intermediate IM2 in the Ta-O bond-breaking reaction of HF$_{2}$⁻(aq) with the Ta$_{2}$O$_{5}$ model cluster TaO(OH)$_{2}$-OTaO(OH)$_{2}$, 2 further explicit waters, etchant at 1 mol/L, a path on which the metal first binds the new group; at this point: with the bond whole and a new group other than water on the metal by ωB97M-V/SMD//B3LYP-D4 → Wiberg bond index of the Ta–O bond to the leaving group 1, q$_{IAO}$(central Ta) 2.04 e, q$_{IAO}$(leaving O) -0.82 e